Relaxed structures from a DFT study of C on Si's site near the interface of Al2O3 on 4H-SiC(0001)

They can include metastable forms and reference structures, such as a clean host or a free molecule. Learned potentials proposed many of the starting structures, and made any amorphous part.

A periodic cell (Al50C76H4O81Si74, charge -1, net moment 1 μB), relaxed in r2SCAN:
285
Lattice="11.0974 0 0 -0.4268 11.0892 0 0.2194 0.2714 24.2736" pbc="T T T"
C 8.173 0.789 0.14
C 10.326 3.105 0.21
C 7.298 3.732 0.223
C 4.269 4.43 0.163
C 6.485 6.646 0.227
C 0.427 8.197 0.194
C 5.598 9.611 0.232
C 0.023 0.113 0.305
C 5.168 1.5 0.311
C 3.441 7.518 0.269
C 8.668 8.901 0.295
C 2.211 2.321 0.352
C 1.295 5.246 0.4
C 9.449 5.972 0.445
C 2.619 10.398 0.511
Si 6.483 0.257 0.813
Si 8.608 2.517 0.786
Si 5.59 3.254 0.834
Si 4.735 6.179 0.753
Si 6.89 8.387 0.823
Si 0.871 9.899 0.845
Si 0.451 1.853 0.876
Si 7.721 5.434 0.909
Si 1.708 7.023 0.864
Si 8.988 10.678 0.89
Si 3.478 1.039 0.953
Si 2.632 4.04 0.994
Si 9.911 7.693 1.002
Si 3.938 9.184 0.956
Si 10.704 4.739 1.063
C 6.458 0.29 2.741
C 8.596 2.516 2.732
C 4.729 6.213 2.711
C 6.899 8.419 2.744
C 3.464 1.056 2.828
C 0.482 1.804 2.784
C 5.591 3.258 2.752
C 2.61 4.015 2.849
C 7.723 5.459 2.802
C 1.748 6.97 2.781
C 3.9 9.177 2.831
C 0.882 9.92 2.779
C 9.001 10.655 2.787
C 10.712 4.738 2.898
C 9.876 7.696 2.861
Si 1.746 0.551 3.412
Si 9.86 1.295 3.401
Si 6.885 2.021 3.365
Si 3.903 2.777 3.436
Si 8.99 4.225 3.442
Si 6.008 4.981 3.391
Si 3.04 5.751 3.414
Si 8.155 7.19 3.423
Si 5.183 7.927 3.388
Si 2.175 8.693 3.418
Si 10.284 9.434 3.434
Si 7.3 10.15 3.394
Si 4.33 10.903 3.419
Si 0.903 3.504 3.467
Si 0.058 6.473 3.47
C 1.751 0.547 5.315
C 9.86 1.293 5.311
C 6.875 2.023 5.28
C 3.894 2.769 5.327
C 0.904 3.502 5.348
C 8.998 4.235 5.336
C 6.011 4.983 5.3
C 3.036 5.734 5.317
C 8.15 7.199 5.321
C 5.171 7.931 5.299
C 2.175 8.682 5.32
C 10.284 9.431 5.328
C 7.297 10.15 5.295
C 4.315 10.899 5.309
C 0.05 6.464 5.352
Si 6.449 0.298 5.907
Si 3.462 1.039 5.934
Si 0.473 1.774 5.947
Si 8.569 2.51 5.942
Si 5.605 3.255 5.931
Si 2.614 4.003 5.946
Si 7.718 5.476 5.939
Si 4.743 6.215 5.939
Si 9.857 7.702 5.945
Si 6.869 8.432 5.938
Si 3.891 9.171 5.932
Si 0.896 9.912 5.943
Si 8.996 10.658 5.937
Si 10.712 4.732 5.958
Si 1.757 6.958 5.955
C 6.439 0.292 7.779
C 3.466 1.036 7.826
C 0.476 1.769 7.835
C 8.559 2.508 7.841
C 5.607 3.252 7.828
C 2.613 3.994 7.835
C 10.71 4.727 7.846
C 7.724 5.485 7.827
C 4.743 6.211 7.831
C 1.755 6.945 7.844
C 9.855 7.703 7.826
C 6.861 8.439 7.831
C 3.887 9.172 7.834
C 0.895 9.902 7.832
C 8.987 10.66 7.83
Si 5.192 1.509 8.442
Si 8.099 0.778 8.47
Si 2.193 2.265 8.457
Si 10.273 2.988 8.454
Si 7.305 3.774 8.475
Si 4.326 4.479 8.454
Si 1.327 5.215 8.472
Si 9.431 5.982 8.461
Si 6.448 6.715 8.474
Si 3.465 7.444 8.463
Si 0.466 8.173 8.466
Si 8.566 8.931 8.461
Si 5.595 9.69 8.47
Si 2.598 10.406 8.46
Si 10.704 11.129 8.453
C 5.291 1.41 10.336
C 10.245 2.951 10.338
C 9.447 5.997 10.334
C 8.561 8.935 10.34
C 10.677 11.115 10.338
C 7.922 0.733 10.39
C 2.222 2.256 10.371
C 7.314 3.808 10.391
C 4.339 4.445 10.351
C 1.329 5.192 10.38
C 6.447 6.745 10.363
C 3.474 7.447 10.36
C 0.473 8.156 10.363
C 5.608 9.839 10.39
C 2.583 10.411 10.363
C 6.356 0.285 10.914
Si 0.474 1.745 10.918
Si 8.497 2.471 10.919
Si 5.644 3.207 10.942
Si 3.892 9.195 10.948
Si 8.917 10.658 10.94
Si 3.526 1.025 10.961
Si 2.629 3.983 10.96
Si 10.675 4.712 10.953
Si 4.764 6.203 10.961
Si 1.754 6.92 10.977
Si 9.846 7.719 10.98
Si 6.853 8.492 11.027
Si 0.878 9.88 10.966
Si 7.77 5.563 11.053
O 6.242 0.285 12.334
H 0.517 1.707 12.393
O 10.58 4.668 12.537
H 4.716 6.168 12.453
O 3.68 1.116 12.637
O 8.435 2.46 12.582
O 5.615 3.173 12.614
O 2.782 3.995 12.641
O 1.84 6.869 12.64
O 9.737 7.9 12.633
O 6.891 8.322 12.623
O 3.786 9.243 12.596
O 0.88 9.689 12.612
O 9.06 10.738 12.569
O 7.979 5.735 12.682
Al 4.369 10.803 13.376
Al 4.004 2.864 13.576
Al 8.096 7.452 13.572
Al 9.37 4.112 13.678
Al 2.013 8.483 13.688
Al 10.173 9.431 13.711
Al 9.57 1.047 13.763
Al 6.925 2.4 13.768
Al 2.582 5.421 13.93
O 10.334 2.624 14.148
O 10.507 11.13 14.409
O 7.944 1.027 14.584
O 5.163 1.913 14.624
O 7.749 3.79 14.594
O 8.692 8.928 14.629
O 2.718 10.107 14.577
O 3.947 4.369 14.736
O 2.92 7.087 14.718
O 2.072 1.709 14.83
O 0.468 8.719 14.773
Al 1.138 11.071 14.831
O 1.277 4.571 14.94
Al 0.73 2.823 15.048
O 9.768 5.253 15.049
O 5.216 10.405 15.025
O 7.607 6.838 15.25
Al 7.926 5.153 15.73
Al 6.687 11.171 15.774
Al 0.153 5.522 15.955
Al 3.867 9.608 15.998
Al 8.146 8.396 16.235
Al 4.734 1.414 16.257
Al 4.452 4.403 16.426
Al 2.889 7.176 16.477
O 11.007 2.419 16.628
O 1.027 6.894 16.616
Al 0.411 8.621 16.607
O 0.632 10.665 16.576
O 6.238 4.381 16.741
O 4.582 8.017 16.806
O 6.391 1.371 16.869
O 2.363 8.886 16.857
O 7.373 10.021 16.912
O 3.52 11.103 16.951
O 9.721 8.45 17.126
O 4.061 2.791 17.166
O 3.282 5.552 17.245
O 8.859 5.064 17.3
Al 0.277 0.941 17.503
O 0.328 4.742 17.601
Al 6.848 2.929 17.68
Al 10.013 3.594 17.712
O 7.306 7.473 17.74
Al 1.987 10.494 17.803
O 8.528 2.596 17.975
Al 5.635 7.799 18.229
O 1.888 1.129 18.283
Al 1.873 5.217 18.364
Al 8.599 6.431 18.367
O 10.125 0.225 18.494
Al 3.271 2.152 18.637
O 0.586 8.995 18.576
Al 7.157 10.331 18.716
Al 9.935 8.947 18.934
O 5.586 9.494 18.929
O 2.337 3.619 19.164
O 10.512 2.803 19.267
O 6.151 3.423 19.336
Al 9.172 1.495 19.375
O 9.806 7.169 19.407
O 2.586 10.078 19.378
O 7.385 0.841 19.528
O 4.572 1.124 19.503
O 5.372 6.441 19.495
O 1.747 6.492 19.613
O 8.318 9.376 19.638
Al 1.872 8.365 19.722
O 8.089 5.458 19.752
Al 4.256 10.325 19.793
Al 6.431 5.071 19.958
Al 0.899 3.071 20.094
Al 5.914 1.998 20.439
O 3.603 8.3 20.371
Al 9.348 6.222 20.921
O 1.353 1.625 20.953
Al 4.444 6.963 21.018
O 9.626 1.083 21.134
O 10.4 9.651 21.101
O 0.66 4.402 21.165
Al 1.467 6.072 21.45
Al 11.268 0.319 21.516
O 4.374 2.642 21.513
O 1.514 8.327 21.528
Al 8.581 9.206 21.451
O 3.415 5.601 21.61
O 4.519 10.373 21.56
O 8.24 7.403 21.657
O 7.191 2.294 21.797
O 6.427 5.123 21.789
O 10.824 6.736 21.817
Al 2.886 1.5 21.918
O 5.74 7.876 21.857
O 9.186 4.645 22.013
Al 2.929 9.379 22.033
O 7.283 10.332 21.995
O 2.09 10.916 22.201
Al 8.322 0.914 22.377
Al 7.619 3.912 22.529
Al -0.034 8.438 22.506
Al 5.742 9.577 22.546
Al 3.888 4.118 22.578
Al 6.881 6.776 22.565
Al 10.837 4.344 22.723
O 3.621 8.185 23.136
O 11.11 0.525 23.186
O 2.615 2.793 23.152
O 1.268 5.328 23.236
O 9.342 9.072 23.161
H 5.356 1.757 23.489
H 9.709 6.303 23.631

A periodic cell (Al50C76H4O81Si74), relaxed in r2SCAN:
285
Lattice="11.0974 0 0 -0.4268 11.0892 0 0.2194 0.2714 24.2736" pbc="T T T"
C 8.163 0.785 0.12
C 10.312 3.069 0.222
C 7.299 3.735 0.211
C 4.266 4.426 0.174
C 6.47 6.643 0.222
C 0.423 8.196 0.206
C 5.57 9.616 0.177
C 0.044 0.079 0.292
C 5.159 1.505 0.313
C 3.414 7.501 0.28
C 8.663 8.902 0.259
C 2.573 10.464 0.286
C 2.199 2.324 0.376
C 1.277 5.225 0.379
C 9.445 5.968 0.429
Si 6.47 0.253 0.801
Si 8.592 2.509 0.791
Si 5.592 3.259 0.84
Si 4.724 6.177 0.766
Si 6.876 8.388 0.789
Si 0.443 1.829 0.885
Si 7.715 5.437 0.904
Si 1.688 7.005 0.87
Si 3.908 9.195 0.902
Si 0.858 9.885 0.886
Si 8.986 10.671 0.854
Si 3.476 1.061 0.983
Si 2.623 4.043 1.003
Si 9.899 7.688 0.988
Si 10.69 4.729 1.055
C 6.454 0.286 2.723
C 8.585 2.511 2.726
C 5.587 3.258 2.748
C 4.72 6.213 2.708
C 6.891 8.427 2.712
C 3.457 1.048 2.826
C 0.476 1.793 2.781
C 2.603 4.014 2.849
C 7.716 5.46 2.792
C 1.734 6.957 2.779
C 9.866 7.696 2.845
C 3.875 9.192 2.777
C 0.898 9.914 2.78
C 9.008 10.658 2.754
C 10.702 4.73 2.887
Si 1.741 0.548 3.422
Si 9.853 1.292 3.398
Si 6.878 2.019 3.363
Si 3.898 2.778 3.437
Si 8.98 4.223 3.438
Si 6.002 4.984 3.391
Si 3.031 5.749 3.419
Si 8.144 7.193 3.41
Si 5.17 7.936 3.361
Si 2.171 8.681 3.416
Si 10.282 9.431 3.423
Si 7.302 10.15 3.375
Si 4.328 10.899 3.411
Si 0.895 3.501 3.465
Si 0.044 6.468 3.467
C 1.746 0.546 5.313
C 9.855 1.292 5.301
C 6.869 2.022 5.272
C 3.889 2.767 5.321
C 0.897 3.5 5.341
C 8.991 4.234 5.327
C 6.005 4.984 5.293
C 3.029 5.732 5.313
C 0.041 6.462 5.344
C 8.141 7.202 5.305
C 5.162 7.938 5.274
C 2.173 8.678 5.311
C 10.281 9.431 5.313
C 7.296 10.151 5.275
C 4.311 10.896 5.296
Si 6.447 0.296 5.899
Si 3.459 1.038 5.933
Si 0.466 1.773 5.946
Si 8.564 2.51 5.938
Si 5.599 3.256 5.928
Si 2.607 4.002 5.944
Si 7.712 5.478 5.933
Si 4.737 6.219 5.93
Si 9.849 7.702 5.938
Si 6.862 8.435 5.924
Si 3.886 9.17 5.928
Si 0.893 9.91 5.94
Si 8.993 10.658 5.93
Si 10.704 4.731 5.956
Si 1.75 6.955 5.952
C 6.436 0.293 7.769
C 3.462 1.036 7.82
C 0.471 1.769 7.83
C 8.556 2.509 7.832
C 5.603 3.253 7.82
C 2.608 3.994 7.828
C 10.705 4.728 7.839
C 7.72 5.488 7.817
C 4.739 6.215 7.82
C 1.749 6.945 7.837
C 9.849 7.704 7.816
C 6.855 8.441 7.816
C 3.882 9.174 7.826
C 0.891 9.901 7.825
C 8.983 10.661 7.82
Si 5.189 1.51 8.437
Si 4.322 4.482 8.447
Si 10.699 11.129 8.448
Si 8.095 0.779 8.464
Si 2.189 2.266 8.454
Si 10.269 2.989 8.45
Si 7.301 3.777 8.466
Si 1.322 5.216 8.467
Si 9.426 5.983 8.456
Si 6.444 6.718 8.466
Si 3.46 7.446 8.458
Si 0.46 8.173 8.461
Si 8.56 8.932 8.453
Si 5.591 9.691 8.463
Si 2.593 10.406 8.458
C 5.288 1.413 10.33
C 10.242 2.954 10.333
C 4.335 4.448 10.342
C 9.443 5.999 10.327
C 8.556 8.937 10.331
C 10.673 11.116 10.332
C 7.919 0.737 10.383
C 2.218 2.258 10.367
C 7.312 3.812 10.38
C 1.326 5.194 10.373
C 6.444 6.748 10.355
C 3.469 7.451 10.355
C 0.468 8.157 10.355
C 5.605 9.841 10.381
C 2.578 10.414 10.362
C 6.354 0.287 10.906
Si 0.47 1.746 10.913
Si 8.493 2.477 10.913
Si 5.643 3.212 10.93
Si 10.673 4.716 10.949
Si 3.889 9.198 10.945
Si 8.913 10.66 10.933
Si 3.523 1.03 10.959
Si 2.626 3.987 10.956
Si 7.767 5.565 11.046
Si 4.761 6.206 10.955
Si 1.75 6.922 10.973
Si 9.841 7.722 10.974
Si 6.848 8.494 11.02
Si 0.872 9.879 10.963
O 6.241 0.285 12.326
H 0.513 1.707 12.388
H 4.716 6.17 12.447
O 10.585 4.676 12.534
O 3.685 1.13 12.638
O 8.433 2.476 12.577
O 5.623 3.19 12.602
O 2.78 4.003 12.638
O 1.833 6.871 12.636
O 9.729 7.903 12.627
O 6.885 8.324 12.617
O 3.787 9.252 12.593
O 0.864 9.678 12.609
O 9.056 10.744 12.562
O 7.98 5.732 12.676
Al 4.366 10.811 13.355
Al 4.023 2.893 13.565
Al 8.095 7.454 13.561
Al 9.373 4.119 13.672
Al 1.981 8.48 13.695
Al 10.165 9.438 13.701
Al 9.571 1.054 13.753
Al 6.93 2.425 13.766
Al 2.566 5.424 13.929
O 10.334 2.629 14.144
O 10.503 11.134 14.405
O 7.946 1.039 14.576
O 5.185 1.953 14.62
O 7.759 3.801 14.609
O 8.682 8.941 14.622
O 2.693 10.107 14.577
O 3.95 4.393 14.731
O 2.878 7.083 14.731
O 0.441 8.713 14.781
Al 1.125 11.082 14.85
O 2.069 1.71 14.853
O 1.277 4.564 14.96
O 5.183 10.449 15.033
Al 0.723 2.817 15.052
O 9.78 5.249 15.057
O 7.627 6.84 15.244
Al 7.964 5.166 15.739
Al 6.685 11.179 15.751
Al 0.154 5.509 15.981
Al 3.833 9.617 15.992
Al 4.748 1.406 16.23
Al 8.148 8.398 16.224
Al 4.455 4.415 16.419
Al 2.858 7.175 16.489
O 10.98 2.395 16.63
Al 0.381 8.619 16.608
O 0.611 10.688 16.595
O 0.997 6.892 16.658
O 6.243 4.393 16.761
O 4.554 8.017 16.793
O 2.33 8.89 16.838
O 6.406 1.382 16.878
O 7.355 10.023 16.891
O 3.504 11.119 16.967
O 4.06 2.791 17.129
O 9.705 8.467 17.153
O 8.897 5.077 17.325
O 3.272 5.549 17.272
Al 0.257 0.944 17.552
O 0.354 4.707 17.632
Al 6.858 2.949 17.686
Al 10.049 3.575 17.745
O 7.296 7.454 17.718
Al 1.958 10.454 17.819
O 8.541 2.625 18.07
Al 5.629 7.787 18.192
O 1.875 1.109 18.351
Al 1.881 5.193 18.407
Al 8.65 6.491 18.364
O 9.678 11.228 18.537
Al 3.29 2.139 18.581
O 0.585 9.074 18.605
Al 7.117 10.318 18.677
O 5.544 9.483 18.889
Al 9.905 9.09 18.976
O 10.639 2.623 19.231
O 2.383 3.574 19.203
O 2.703 10.009 19.329
Al 9.159 1.463 19.39
O 6.168 3.462 19.351
O 9.826 7.251 19.428
O 7.374 0.82 19.542
O 4.609 1.192 19.463
O 5.357 6.464 19.507
O 8.189 9.313 19.605
O 1.694 6.45 19.682
Al 4.311 10.472 19.672
O 8.135 5.518 19.766
Al 1.784 8.435 19.822
Al 6.475 5.121 19.937
Al 1.015 2.852 20.112
Al 5.923 2.051 20.449
O 3.382 8.142 20.602
Al 9.433 6.293 20.926
O 10.205 9.706 20.946
O 1.52 1.371 21.03
Al 4.423 6.896 21.052
O 9.618 1.165 21.195
O 0.677 4.19 21.187
Al 1.505 5.823 21.429
Al 8.515 9.191 21.404
O 4.511 10.337 21.437
Al 11.157 0.267 21.485
O 1.366 9.101 21.512
O 4.419 2.558 21.597
O 3.421 5.475 21.598
O 11.022 6.85 21.738
O 8.278 7.402 21.712
O 7.204 2.341 21.788
O 6.443 5.148 21.777
O 5.723 7.883 21.853
O 9.248 4.694 22.017
Al 3.023 9.335 22.043
O 7.266 10.365 21.963
Al 2.982 1.442 22.124
Al 8.261 0.946 22.378
Al 7.654 3.959 22.518
Al -0.006 8.53 22.527
Al 5.752 9.603 22.485
Al 3.933 4.067 22.614
Al 6.879 6.787 22.568
Al 10.842 4.205 22.736
O 2.751 10.961 23.035
O 0.388 0.36 23.14
O 3.507 8.039 23.125
O 9.363 9.154 23.116
O 2.598 2.818 23.173
O 1.226 5.257 23.222
H 5.352 1.768 23.492
H 9.716 6.287 23.614

A periodic cell (Al50C76H4O81Si74, charge +1, net moment 1 μB), relaxed in r2SCAN:
285
Lattice="11.0974 0 0 -0.4268 11.0892 0 0.2194 0.2714 24.2736" pbc="T T T"
C 8.164 0.78 0.12
C 10.312 3.062 0.221
C 7.3 3.728 0.212
C 4.266 4.419 0.174
C 6.47 6.637 0.221
C 0.426 8.191 0.207
C 5.572 9.611 0.176
C 0.044 0.074 0.292
C 5.159 1.498 0.312
C 3.414 7.493 0.274
C 8.665 8.898 0.254
C 2.574 10.458 0.288
C 2.199 2.318 0.377
C 1.278 5.217 0.377
C 9.446 5.962 0.427
Si 6.471 0.247 0.799
Si 8.592 2.502 0.789
Si 5.593 3.251 0.838
Si 4.725 6.169 0.76
Si 6.878 8.382 0.783
Si 0.444 1.822 0.884
Si 7.716 5.43 0.898
Si 1.689 6.997 0.865
Si 3.909 9.187 0.896
Si 0.858 9.88 0.886
Si 8.986 10.665 0.851
Si 3.477 1.054 0.982
Si 2.624 4.036 1.001
Si 9.901 7.682 0.984
Si 10.69 4.721 1.052
C 6.454 0.276 2.723
C 8.586 2.501 2.727
C 5.588 3.248 2.749
C 4.721 6.203 2.703
C 6.892 8.418 2.708
C 3.458 1.039 2.828
C 0.477 1.784 2.784
C 2.604 4.004 2.85
C 7.718 5.449 2.787
C 1.734 6.946 2.775
C 9.868 7.689 2.841
C 3.874 9.182 2.773
C 0.897 9.908 2.781
C 9.009 10.649 2.754
C 10.703 4.72 2.885
Si 5.171 7.925 3.35
Si 1.743 0.539 3.422
Si 9.855 1.282 3.395
Si 6.878 2.007 3.361
Si 3.9 2.768 3.434
Si 8.981 4.213 3.431
Si 6.004 4.974 3.383
Si 3.032 5.739 3.413
Si 8.147 7.182 3.398
Si 2.168 8.67 3.406
Si 10.282 9.423 3.42
Si 7.303 10.141 3.369
Si 4.328 10.889 3.406
Si 0.896 3.491 3.462
Si 0.044 6.458 3.459
C 1.751 0.536 5.32
C 9.858 1.28 5.304
C 6.87 2.005 5.277
C 3.891 2.755 5.323
C 0.899 3.488 5.342
C 8.993 4.221 5.321
C 6.008 4.973 5.288
C 3.03 5.72 5.312
C 0.039 6.45 5.339
C 8.148 7.186 5.292
C 5.162 7.924 5.264
C 2.165 8.664 5.301
C 10.279 9.423 5.317
C 7.297 10.138 5.274
C 4.311 10.882 5.296
Si 6.445 0.276 5.896
Si 3.466 1.027 5.933
Si 0.47 1.763 5.945
Si 8.567 2.5 5.928
Si 5.603 3.247 5.918
Si 2.608 3.989 5.939
Si 10.705 4.72 5.947
Si 7.717 5.466 5.919
Si 4.738 6.206 5.92
Si 1.746 6.941 5.942
Si 9.85 7.691 5.93
Si 6.869 8.413 5.901
Si 3.876 9.151 5.906
Si 0.893 9.898 5.937
Si 8.991 10.649 5.929
C 6.431 0.259 7.787
C 3.477 1.026 7.838
C 0.476 1.757 7.838
C 8.558 2.5 7.828
C 5.611 3.245 7.816
C 2.61 3.978 7.83
C 10.705 4.715 7.836
C 7.729 5.473 7.806
C 4.74 6.199 7.817
C 1.742 6.927 7.83
C 9.849 7.696 7.813
C 6.868 8.406 7.786
C 3.862 9.145 7.797
C 0.891 9.892 7.829
C 8.976 10.655 7.835
Si 8.087 0.782 8.447
Si 5.21 1.508 8.424
Si 10.274 2.98 8.445
Si 4.322 4.47 8.438
Si 9.431 5.975 8.447
Si 3.448 7.42 8.447
Si 8.556 8.918 8.446
Si 5.577 9.614 8.411
Si 2.195 2.252 8.459
Si 7.31 3.772 8.452
Si 1.321 5.2 8.46
Si 6.451 6.689 8.453
Si 0.46 8.16 8.455
Si 2.6 10.388 8.45
Si 10.698 11.118 8.452
C 5.325 1.466 10.341
C 10.26 2.953 10.335
C 4.325 4.445 10.341
C 9.454 5.995 10.323
C 6.458 6.669 10.349
C 3.425 7.39 10.35
C 8.542 8.93 10.332
C 5.517 9.403 10.254
C 10.66 11.106 10.341
C 7.907 0.79 10.386
C 2.235 2.236 10.381
C 7.326 3.809 10.373
C 1.323 5.169 10.368
C 0.468 8.147 10.354
C 2.594 10.397 10.362
Si 0.477 1.732 10.923
Si 8.532 2.526 10.925
Si 5.649 3.288 10.943
Si 10.686 4.715 10.947
Si 3.84 9.112 10.942
C 6.477 0.719 10.997
Si 3.542 1.01 10.97
Si 2.623 3.972 10.964
Si 7.795 5.54 11.047
Si 4.753 6.191 10.951
Si 1.726 6.888 10.975
Si 9.844 7.721 10.976
Si 6.864 8.387 11.013
Si 0.87 9.867 10.963
Si 8.895 10.651 10.951
O 6.311 0.274 12.187
H 0.509 1.703 12.398
H 4.716 6.162 12.443
O 10.615 4.689 12.532
O 3.721 1.101 12.645
O 8.414 2.482 12.577
O 5.625 3.191 12.609
O 2.783 3.999 12.646
O 1.81 6.852 12.642
O 9.73 7.913 12.63
O 6.888 8.273 12.612
O 3.786 9.219 12.588
O 0.867 9.67 12.608
O 9.025 10.761 12.573
O 8.025 5.693 12.682
Al 4.187 10.753 13.439
Al 4.01 2.919 13.602
Al 8.11 7.454 13.578
Al 9.381 4.202 13.678
Al 1.935 8.456 13.708
Al 10.151 9.461 13.713
Al 9.558 1.095 13.752
Al 6.938 2.505 13.83
Al 2.551 5.439 13.938
O 10.315 2.673 14.14
O 10.494 11.166 14.39
O 7.918 1.068 14.563
O 5.189 1.997 14.643
O 7.778 3.849 14.633
O 8.675 8.953 14.624
O 2.698 10.142 14.561
O 3.947 4.422 14.743
O 2.858 7.104 14.734
O 2.07 1.743 14.816
O 0.432 8.75 14.794
Al 1.107 11.116 14.865
Al 0.713 2.843 15.045
O 1.269 4.587 14.967
O 5.173 10.453 15.006
O 9.784 5.32 15.056
O 7.61 6.859 15.247
Al 6.672 11.196 15.745
Al 7.961 5.202 15.773
Al 0.153 5.535 16.001
Al 3.844 9.627 16.022
Al 8.138 8.416 16.233
Al 4.753 1.446 16.257
Al 4.459 4.446 16.435
Al 2.848 7.196 16.497
O 10.983 2.415 16.619
Al 0.37 8.643 16.63
O 0.608 10.732 16.599
O 0.993 6.921 16.665
O 6.252 4.412 16.769
O 4.549 8.031 16.801
O 2.327 8.922 16.821
O 6.415 1.403 16.877
O 7.338 10.038 16.881
O 3.509 11.143 16.955
O 4.062 2.822 17.147
O 9.695 8.485 17.156
O 8.917 5.103 17.331
O 3.269 5.573 17.278
Al 0.257 0.988 17.586
O 0.365 4.722 17.642
Al 6.866 2.966 17.706
O 7.291 7.464 17.717
Al 10.06 3.591 17.752
Al 1.956 10.483 17.82
O 8.55 2.65 18.086
Al 5.626 7.795 18.207
O 1.89 1.132 18.356
Al 1.889 5.204 18.426
Al 8.655 6.516 18.375
O 9.674 11.229 18.534
Al 3.301 2.163 18.604
O 0.585 9.091 18.593
Al 7.113 10.33 18.676
O 5.54 9.496 18.886
Al 9.903 9.118 18.987
O 10.672 2.596 19.202
O 2.391 3.592 19.22
O 2.703 10.02 19.32
Al 9.16 1.466 19.395
O 6.167 3.474 19.358
O 9.831 7.272 19.436
O 7.378 0.832 19.534
O 4.618 1.199 19.461
O 5.354 6.474 19.513
O 8.179 9.319 19.602
O 1.693 6.465 19.689
Al 4.31 10.477 19.681
O 8.136 5.532 19.765
Al 1.782 8.447 19.822
Al 6.476 5.135 19.945
Al 1.024 2.855 20.12
Al 5.923 2.06 20.457
O 3.386 8.159 20.596
Al 9.435 6.302 20.931
O 10.201 9.721 20.931
O 1.524 1.374 21.033
Al 4.415 6.908 21.064
O 9.622 1.182 21.195
O 0.663 4.197 21.18
Al 1.5 5.827 21.435
Al 8.515 9.196 21.401
O 4.509 10.347 21.443
Al 11.158 0.274 21.486
O 1.362 9.11 21.509
O 4.417 2.561 21.596
O 3.415 5.48 21.599
O 11.023 6.855 21.744
O 8.276 7.409 21.713
O 7.205 2.345 21.789
O 6.443 5.154 21.78
O 5.723 7.892 21.855
O 9.244 4.699 22.017
Al 3.021 9.338 22.046
O 7.269 10.373 21.959
Al 2.984 1.44 22.129
Al 8.264 0.952 22.379
Al 7.653 3.963 22.519
Al -0.002 8.53 22.532
Al 5.756 9.611 22.483
Al 3.93 4.069 22.613
Al 6.878 6.793 22.567
Al 10.837 4.201 22.735
O 2.747 10.958 23.038
O 0.387 0.358 23.141
O 3.499 8.027 23.117
O 9.37 9.158 23.11
O 2.597 2.816 23.175
O 1.224 5.248 23.22
H 5.352 1.761 23.492
H 9.719 6.281 23.613
